DFT results

We ran r2SCAN on RbF·H2O (Pnma, orthorhombic) and found that its root-mean-square displacement of hydrogen atoms along a at 298 K is 0.212 Å, its RMS atomic displacement (H, b axis, 298 K) is 0.179 Å, its 298 K rms displacement ⟨u_c²⟩^(1/2) of hydrogen atoms is 0.203 Å, its root-mean-square displacement of fluorine atoms along a at 298 K is 0.193 Å, its RMS atomic displacement (F, b axis, 298 K) is 0.148 Å and its 298 K rms displacement ⟨u_c²⟩^(1/2) of fluorine atoms is 0.174 Å.
When Ba2 Mg2 P3 (C2/m, monoclinic) is calculated with r2SCAN+rVV10, the root-mean-square displacement of barium atoms along a at 298 K is 0.096 Å, the RMS atomic displacement (Ba, b axis, 298 K) is 0.099 Å, the 298 K rms displacement ⟨u_c²⟩^(1/2) of barium atoms is 0.091 Å, the root-mean-square displacement of magnesium atoms along a at 298 K is 0.097 Å, the RMS atomic displacement (Mg, b axis, 298 K) is 0.095 Å and the 298 K rms displacement ⟨u_c²⟩^(1/2) of magnesium atoms is 0.104 Å.
When Al1 Sb1 Te1 Zn1 (R3m, rhombohedral) is calculated with r2SCAN+rVV10, the 298 K rms displacement ⟨u_c²⟩^(1/2) of zinc atoms is 0.116 Å, the rms displacement of Zn perpendicular to c at 298 K is 0.126 Å, the 298 K rms displacement ⟨u_c²⟩^(1/2) of aluminum atoms is 0.109 Å, the rms displacement of Al perpendicular to c at 298 K is 0.106 Å, the 298 K rms displacement ⟨u_c²⟩^(1/2) of antimony atoms is 0.103 Å and the rms displacement of Sb perpendicular to c at 298 K is 0.099 Å.
We ran r2SCAN on Ag1 F4 Sc1 (P2_1/c, monoclinic) and found that its root-mean-square displacement of fluorine atoms along a at 298 K is 0.153 Å, its RMS atomic displacement (F, b axis, 298 K) is 0.153 Å and its 298 K rms displacement ⟨u_c²⟩^(1/2) of fluorine atoms is 0.146 Å.
When LiSr2CoN2 (P42/mnm) is calculated with r2SCAN, the 298 K rms displacement ⟨u_c²⟩^(1/2) of lithium atoms is 0.160 Å, the rms displacement of Li perpendicular to c at 298 K is 0.121 Å, the 298 K rms displacement ⟨u_c²⟩^(1/2) of strontium atoms is 0.082 Å, the rms displacement of Sr perpendicular to c at 298 K is 0.092 Å, the 298 K rms displacement ⟨u_c²⟩^(1/2) of cobalt atoms is 0.091 Å and the rms displacement of Co perpendicular to c at 298 K is 0.083 Å.
We ran r2SCAN+U on CuNi2(PO4)2 (P21/c) and found that its root-mean-square displacement of copper atoms along a at 298 K is 0.068 Å, its RMS atomic displacement (Cu, b axis, 298 K) is 0.076 Å, its 298 K rms displacement ⟨u_c²⟩^(1/2) of copper atoms is 0.096 Å, its root-mean-square displacement of nickel atoms along a at 298 K is 0.085 Å, its RMS atomic displacement (Ni, b axis, 298 K) is 0.067 Å and its 298 K rms displacement ⟨u_c²⟩^(1/2) of nickel atoms is 0.076 Å.
We ran r2SCAN on Ba1 Cu2 O3 (Cmmm, orthorhombic) and found that its root-mean-square displacement of oxygen atoms along a at 298 K is 0.082 Å, its RMS atomic displacement (O, b axis, 298 K) is 0.073 Å and its 298 K rms displacement ⟨u_c²⟩^(1/2) of oxygen atoms is 0.130 Å.
We ran r2SCAN+U on Co1 O9 Sr3 Ti2 (P-3m1, trigonal) and found that its 298 K rms displacement ⟨u_c²⟩^(1/2) of oxygen atoms is 0.084 Å and its rms displacement of O perpendicular to c at 298 K is 0.083 Å.
When Mn2 S4 Sr1 (Fdd2, orthorhombic) is calculated with r2SCAN, the root-mean-square displacement of strontium atoms along a at 298 K is 0.112 Å, the RMS atomic displacement (Sr, b axis, 298 K) is 0.107 Å, the 298 K rms displacement ⟨u_c²⟩^(1/2) of strontium atoms is 0.119 Å, the root-mean-square displacement of manganese atoms along a at 298 K is 0.098 Å, the RMS atomic displacement (Mn, b axis, 298 K) is 0.116 Å and the 298 K rms displacement ⟨u_c²⟩^(1/2) of manganese atoms is 0.096 Å.
When Ag1 O6 Pt1 Sr3 (R-3c, rhombohedral) is calculated with r2SCAN, the 298 K rms displacement ⟨u_c²⟩^(1/2) of silver atoms is 0.065 Å, the rms displacement of Ag perpendicular to c at 298 K is 0.170 Å, the 298 K rms displacement ⟨u_c²⟩^(1/2) of strontium atoms is 0.081 Å, the rms displacement of Sr perpendicular to c at 298 K is 0.081 Å, the 298 K rms displacement ⟨u_c²⟩^(1/2) of platinum atoms is 0.055 Å and the rms displacement of Pt perpendicular to c at 298 K is 0.059 Å.
When Cl1 H2 Nd1 O2 (P2_1/m, monoclinic) is calculated with r2SCAN, the root-mean-square displacement of neodymium atoms along a at 298 K is 0.079 Å, the RMS atomic displacement (Nd, b axis, 298 K) is 0.068 Å, the 298 K rms displacement ⟨u_c²⟩^(1/2) of neodymium atoms is 0.086 Å, the root-mean-square displacement of oxygen atoms along a at 298 K is 0.093 Å, the RMS atomic displacement (O, b axis, 298 K) is 0.092 Å and the 298 K rms displacement ⟨u_c²⟩^(1/2) of oxygen atoms is 0.095 Å.
When Mg1 Mo2 O7 (P2_1/c, monoclinic) is calculated with r2SCAN, the root-mean-square displacement of magnesium atoms along a at 298 K is 0.101 Å, the RMS atomic displacement (Mg, b axis, 298 K) is 0.092 Å, the 298 K rms displacement ⟨u_c²⟩^(1/2) of magnesium atoms is 0.100 Å, the root-mean-square displacement of molybdenum atoms along a at 298 K is 0.083 Å, the RMS atomic displacement (Mo, b axis, 298 K) is 0.101 Å and the 298 K rms displacement ⟨u_c²⟩^(1/2) of molybdenum atoms is 0.111 Å.
We ran r2SCAN on B6 Ba7 O18 Ti1 (R-3, rhombohedral) and found that its 298 K rms displacement ⟨u_c²⟩^(1/2) of barium atoms is 0.103 Å, its rms displacement of Ba perpendicular to c at 298 K is 0.100 Å, its 298 K rms displacement ⟨u_c²⟩^(1/2) of titanium atoms is 0.070 Å, its rms displacement of Ti perpendicular to c at 298 K is 0.079 Å, its 298 K rms displacement ⟨u_c²⟩^(1/2) of boron atoms is 0.086 Å and its rms displacement of B perpendicular to c at 298 K is 0.090 Å.
We ran r2SCAN on Cu1 Lu1 S2 (Pnma, orthorhombic) and found that its root-mean-square displacement of sulfur atoms along a at 298 K is 0.090 Å, its RMS atomic displacement (S, b axis, 298 K) is 0.087 Å and its 298 K rms displacement ⟨u_c²⟩^(1/2) of sulfur atoms is 0.089 Å.
We ran r2SCAN on Au1 Mg2 Sr1 (Cmcm, orthorhombic) and found that its root-mean-square displacement of gold atoms along a at 298 K is 0.104 Å, its RMS atomic displacement (Au, b axis, 298 K) is 0.113 Å and its 298 K rms displacement ⟨u_c²⟩^(1/2) of gold atoms is 0.109 Å.
We ran r2SCAN on Ag1 Er1 O8 W2 (C2/m, monoclinic) and found that its root-mean-square displacement of silver atoms along a at 298 K is 0.127 Å, its RMS atomic displacement (Ag, b axis, 298 K) is 0.217 Å, its 298 K rms displacement ⟨u_c²⟩^(1/2) of silver atoms is 0.118 Å, its root-mean-square displacement of erbium atoms along a at 298 K is 0.068 Å, its RMS atomic displacement (Er, b axis, 298 K) is 0.073 Å and its 298 K rms displacement ⟨u_c²⟩^(1/2) of erbium atoms is 0.073 Å.
We ran r2SCAN on Cu3 F7 Na1 (C2/c, monoclinic) and found that its root-mean-square displacement of sodium atoms along a at 298 K is 0.128 Å, its RMS atomic displacement (Na, b axis, 298 K) is 0.171 Å, its 298 K rms displacement ⟨u_c²⟩^(1/2) of sodium atoms is 0.121 Å, its root-mean-square displacement of copper atoms along a at 298 K is 0.091 Å, its RMS atomic displacement (Cu, b axis, 298 K) is 0.099 Å and its 298 K rms displacement ⟨u_c²⟩^(1/2) of copper atoms is 0.085 Å.
When Cl1 O4 S1 Tl1 Zn1 (P2_1/c, monoclinic) is calculated with r2SCAN, the root-mean-square displacement of oxygen atoms along a at 298 K is 0.177 Å, the RMS atomic displacement (O, b axis, 298 K) is 0.175 Å and the 298 K rms displacement ⟨u_c²⟩^(1/2) of oxygen atoms is 0.164 Å.
When marcasite-type RuP2 is calculated with r2SCAN, the root-mean-square displacement of ruthenium atoms along a at 298 K is 0.048 Å, the RMS atomic displacement (Ru, b axis, 298 K) is 0.047 Å, the 298 K rms displacement ⟨u_c²⟩^(1/2) of ruthenium atoms is 0.045 Å, the root-mean-square displacement of phosphorus atoms along a at 298 K is 0.054 Å, the RMS atomic displacement (P, b axis, 298 K) is 0.056 Å and the 298 K rms displacement ⟨u_c²⟩^(1/2) of phosphorus atoms is 0.062 Å.
When Fe1 Nd3 O6 (Cmc2_1, orthorhombic) is calculated with r2SCAN+U, the root-mean-square displacement of oxygen atoms along a at 298 K is 0.085 Å, the RMS atomic displacement (O, b axis, 298 K) is 0.082 Å and the 298 K rms displacement ⟨u_c²⟩^(1/2) of oxygen atoms is 0.080 Å.
When Cd1 F8 Li2 Zr1 (I-4, tetragonal) is calculated with r2SCAN, the 298 K rms displacement ⟨u_c²⟩^(1/2) of lithium atoms is 0.136 Å, the rms displacement of Li perpendicular to c at 298 K is 0.108 Å, the 298 K rms displacement ⟨u_c²⟩^(1/2) of cadmium atoms is 0.080 Å, the rms displacement of Cd perpendicular to c at 298 K is 0.092 Å, the 298 K rms displacement ⟨u_c²⟩^(1/2) of zirconium atoms is 0.073 Å and the rms displacement of Zr perpendicular to c at 298 K is 0.080 Å.
When Na1 S4 Si1 Y1 (P2_1, monoclinic) is calculated with r2SCAN, the root-mean-square displacement of sodium atoms along a at 298 K is 0.201 Å, the RMS atomic displacement (Na, b axis, 298 K) is 0.248 Å, the 298 K rms displacement ⟨u_c²⟩^(1/2) of sodium atoms is 0.155 Å, the root-mean-square displacement of yttrium atoms along a at 298 K is 0.094 Å, the RMS atomic displacement (Y, b axis, 298 K) is 0.111 Å and the 298 K rms displacement ⟨u_c²⟩^(1/2) of yttrium atoms is 0.110 Å.
When H10 Mn3 N4 O2 S8 Sb4 (P-1, triclinic) is calculated with r2SCAN+rVV10, the root-mean-square displacement of oxygen atoms along a at 298 K is 0.119 Å, the RMS atomic displacement (O, b axis, 298 K) is 0.103 Å, the 298 K rms displacement ⟨u_c²⟩^(1/2) of oxygen atoms is 0.121 Å, the root-mean-square displacement of nitrogen atoms along a at 298 K is 0.131 Å, the RMS atomic displacement (N, b axis, 298 K) is 0.114 Å and the 298 K rms displacement ⟨u_c²⟩^(1/2) of nitrogen atoms is 0.136 Å.
When Sm2US5 (Pnma) is calculated with r2SCAN, the root-mean-square displacement of sulfur atoms along a at 298 K is 0.090 Å, the RMS atomic displacement (S, b axis, 298 K) is 0.087 Å and the 298 K rms displacement ⟨u_c²⟩^(1/2) of sulfur atoms is 0.085 Å.
We ran r2SCAN on Ag1 Ba2 F8 (Immm, orthorhombic) and found that its root-mean-square displacement of fluorine atoms along a at 298 K is 0.139 Å, its RMS atomic displacement (F, b axis, 298 K) is 0.150 Å and its 298 K rms displacement ⟨u_c²⟩^(1/2) of fluorine atoms is 0.129 Å.
When K2 S6 Sc2 Sn1 (C2/m, monoclinic) is calculated with r2SCAN+rVV10, the root-mean-square displacement of tin atoms along a at 298 K is 0.086 Å, the RMS atomic displacement (Sn, b axis, 298 K) is 0.084 Å, the 298 K rms displacement ⟨u_c²⟩^(1/2) of tin atoms is 0.106 Å, the root-mean-square displacement of sulfur atoms along a at 298 K is 0.094 Å, the RMS atomic displacement (S, b axis, 298 K) is 0.094 Å and the 298 K rms displacement ⟨u_c²⟩^(1/2) of sulfur atoms is 0.102 Å.
When Cu4 Si4 Y3 (Immm, orthorhombic) is calculated with r2SCAN, the root-mean-square displacement of silicon atoms along a at 298 K is 0.069 Å, the RMS atomic displacement (Si, b axis, 298 K) is 0.081 Å and the 298 K rms displacement ⟨u_c²⟩^(1/2) of silicon atoms is 0.072 Å.
We ran r2SCAN on Ag2 Hg1 S4 Si1 (Pmn2_1, orthorhombic) and found that its root-mean-square displacement of silver atoms along a at 298 K is 0.215 Å, its RMS atomic displacement (Ag, b axis, 298 K) is 0.180 Å, its 298 K rms displacement ⟨u_c²⟩^(1/2) of silver atoms is 0.171 Å, its root-mean-square displacement of mercury atoms along a at 298 K is 0.184 Å, its RMS atomic displacement (Hg, b axis, 298 K) is 0.186 Å and its 298 K rms displacement ⟨u_c²⟩^(1/2) of mercury atoms is 0.181 Å.
When Ta3SBr7 (Cm) is calculated with r2SCAN+rVV10, the root-mean-square displacement of tantalum atoms along a at 298 K is 0.077 Å, the RMS atomic displacement (Ta, b axis, 298 K) is 0.076 Å, the 298 K rms displacement ⟨u_c²⟩^(1/2) of tantalum atoms is 0.090 Å, the root-mean-square displacement of sulfur atoms along a at 298 K is 0.092 Å, the RMS atomic displacement (S, b axis, 298 K) is 0.091 Å and the 298 K rms displacement ⟨u_c²⟩^(1/2) of sulfur atoms is 0.096 Å.
We ran r2SCAN+rVV10 on Ga2 I8 Mg1 (C2/m, monoclinic) and found that its root-mean-square displacement of magnesium atoms along a at 298 K is 0.168 Å, its RMS atomic displacement (Mg, b axis, 298 K) is 0.179 Å, its 298 K rms displacement ⟨u_c²⟩^(1/2) of magnesium atoms is 0.153 Å, its root-mean-square displacement of gallium atoms along a at 298 K is 0.153 Å, its RMS atomic displacement (Ga, b axis, 298 K) is 0.179 Å and its 298 K rms displacement ⟨u_c²⟩^(1/2) of gallium atoms is 0.137 Å.
We ran r2SCAN on Al1 Cr1 O6 Pd1 (P4_2nm, tetragonal) and found that its 298 K rms displacement ⟨u_c²⟩^(1/2) of palladium atoms is 0.043 Å, its rms displacement of Pd perpendicular to c at 298 K is 0.046 Å, its 298 K rms displacement ⟨u_c²⟩^(1/2) of aluminum atoms is 0.054 Å, its rms displacement of Al perpendicular to c at 298 K is 0.061 Å, its 298 K rms displacement ⟨u_c²⟩^(1/2) of chromium atoms is 0.048 Å and its rms displacement of Cr perpendicular to c at 298 K is 0.056 Å.
We ran r2SCAN+rVV10 on Hf1 S2 (R-3m, rhombohedral) and found that its 298 K rms displacement ⟨u_c²⟩^(1/2) of hafnium atoms is 0.134 Å, its rms displacement of Hf perpendicular to c at 298 K is 0.078 Å, its 298 K rms displacement ⟨u_c²⟩^(1/2) of sulfur atoms is 0.109 Å and its rms displacement of S perpendicular to c at 298 K is 0.090 Å.